{"compound": "HfSSe", "space_group": "No. 164", "system": "+3% (0001) biaxial strain, out-of-plane dimension fixed", "method": "PET-MAD-S 1.6+D3(BJ) (machine-learned potential)", "energy relative to the unstrained cell [meV/atom]": 19.24, "mean in-plane stress, positive in tension [GPa]": 4.098}
{"compound": "In2LuMnNi4", "space_group": "No. 166", "system": "ε_biax = +1.6% in the (0001) plane", "method": "PET-OMat-S (machine-learned potential)", "energy relative to the unstrained cell [meV/atom]": 5.030, "mean in-plane stress, positive in tension [GPa]": 3.274}
{"compound": "Cd5Te6Zn", "space_group": "No. 156", "system": "ε_biax = +2.25% in the (11-20) plane", "method": "LDA", "remark": "doubtful", "energy relative to the unstrained cell [meV/atom]": 7.110}
{"compound": "titania-II", "system": "+2.4% (010) biaxial strain, out-of-plane dimension fixed", "method": "PBEsol", "energy relative to the unstrained cell [meV/atom]": 17.70, "mean in-plane stress, positive in tension [GPa]": 11.66}
{"compound": "Si4TiZr", "space_group": "No. 22", "system": "ε_biax = +1.6% in the (001) plane", "method": "PET-OMAD-S (machine-learned potential)", "energy relative to the unstrained cell [meV/atom]": 6.009, "mean in-plane stress, positive in tension [GPa]": 3.876}
{"compound": "GaAlB2N4", "space_group": "Cm", "system": "-3% biaxial strain in the (100) plane, other dimensions held", "method": "MACE-MPA-0 (machine-learned potential)", "energy relative to the unstrained cell [meV/atom]": 27.70, "mean in-plane stress, positive in tension [GPa]": -18.73}
{"compound": "Al5As3P2", "space_group": "No. 160", "system": "ε_biax = +0.5% in the (0001) plane", "method": "GFN1-xTB (tight binding)", "energy relative to the unstrained cell [meV/atom]": 0.474, "mean in-plane stress, positive in tension [GPa]": 0.696}
{"compound": "GeSi6Sn5", "space_group": "No. 156", "system": "-3% (0001) biaxial strain, out-of-plane dimension fixed", "method": "PBEsol", "energy relative to the unstrained cell [meV/atom]": 24.69, "mean in-plane stress, positive in tension [GPa]": -5.218}
{"compound": "MoRu11", "space_group": "No. 155", "system": "+0.5% [1-100] uniaxial strain", "method": "GFN1-xTB (tight binding)", "energy relative to the unstrained cell [meV/atom]": 0.402, "uniaxial stress, positive in tension [GPa]": 1.555}
{"compound": "BaPbHf2O6", "space_group": "P4/mmm", "system": "-4.5% biaxial strain in the (001) plane, other dimensions held", "method": "MACE-MPA-0 (machine-learned potential)", "energy relative to the unstrained cell [meV/atom]": 88.58, "mean in-plane stress, positive in tension [GPa]": -24.31}
{"compound": "AlGa3N4", "space_group": "No. 156", "system": "+1% [0001] uniaxial strain", "method": "PBEsol", "energy relative to the unstrained cell [meV/atom]": 1.060, "uniaxial stress, positive in tension [GPa]": 3.306}
{"compound": "C4GeSi5", "space_group": "No. 8", "system": "ε_biax = +2.4% in the (001) plane", "method": "PET-OMAD-S (machine-learned potential)", "energy relative to the unstrained cell [meV/atom]": 14.79, "mean in-plane stress, positive in tension [GPa]": 8.024}
{"compound": "2H-AgInO2", "space_group": "P63/mmc", "system": "-2% biaxial strain in the (0001) plane", "method": "PET-OMAD-S+D3(BJ) (machine-learned potential)", "energy relative to the unstrained cell [meV/atom]": 7.325, "mean in-plane stress, positive in tension [GPa]": -4.225}
{"compound": "cubic double perovskite BYNO", "system": "+1% (111) biaxial strain, out-of-plane dimension fixed", "method": "r2SCAN", "energy relative to the unstrained cell [meV/atom]": 3.173, "mean in-plane stress, positive in tension [GPa]": 3.276}
{"compound": "hexagonal FeSe", "space_group": "P63/mmc", "system": "+0.75% biaxial strain in the (0001) plane", "method": "PET-OMat-S (machine-learned potential)", "energy relative to the unstrained cell [meV/atom]": 0.942, "mean in-plane stress, positive in tension [GPa]": 1.229}
{"compound": "NbO6Pb2Zr", "space_group": "No. 123", "system": "-0.75% [001] uniaxial strain", "method": "PBE", "remark": "doubtful", "energy relative to the unstrained cell [meV/atom]": 0.755}
{"compound": "Bi2Sb4Se2Te7", "space_group": "No. 8", "system": "+3% (100) biaxial strain, out-of-plane dimension fixed", "method": "PBE+D3(BJ)", "energy relative to the unstrained cell [meV/atom]": 14.05, "mean in-plane stress, positive in tension [GPa]": 2.100}
{"compound": "GeSi5N8", "space_group": "I-4", "system": "+1.6% biaxial strain in the (001) plane", "method": "GFN1-xTB (tight binding)", "energy relative to the unstrained cell [meV/atom]": 5.006, "mean in-plane stress, positive in tension [GPa]": 4.695}
{"compound": "indium(III) oxide", "space_group": "No. 148", "system": "applied [0001]–[11-20] shear of +5.4%", "method": "MACE-MPA-0 (machine-learned potential)", "energy relative to the unstrained cell [meV/atom]": 5.746, "shear stress [GPa]": 2.421}
{"compound": "CN6SiW8", "space_group": "No. 42", "system": "-2% [100] uniaxial strain", "method": "PET-MAD-S 1.6 (machine-learned potential)", "energy relative to the unstrained cell [meV/atom]": 5.840, "uniaxial stress, positive in tension [GPa]": -8.681}
{"compound": "potassium triselenide", "space_group": "No. 36", "system": "ε_biax = -2% in the (010) plane", "method": "CHGNet 0.3.0 (machine-learned potential)", "remark": "doubtful: it relaxed to a cell whose proportions differ from the given one's by over 8%", "energy relative to the unstrained cell [meV/atom]": 0.558, "mean in-plane stress, positive in tension [GPa]": -0.124}
{"compound": "As3BiCa3P2Zn6", "space_group": "No. 157", "system": "-1.6% [11-20] uniaxial strain", "method": "PBE", "energy relative to the unstrained cell [meV/atom]": 1.912, "uniaxial stress, positive in tension [GPa]": -1.673}
{"compound": "bismuth orthosilicate", "space_group": "No. 220", "system": "uniaxial [001] strain of +1.6%, laterally clamped", "method": "PBEsol", "energy relative to the unstrained cell [meV/atom]": 1.275, "uniaxial stress, positive in tension [GPa]": 2.164}
{"compound": "C5Ge4Si5", "space_group": "No. 8", "system": "-2.4% [100] uniaxial strain", "method": "PET-OMat-S (machine-learned potential)", "energy relative to the unstrained cell [meV/atom]": 3.540, "uniaxial stress, positive in tension [GPa]": -3.495}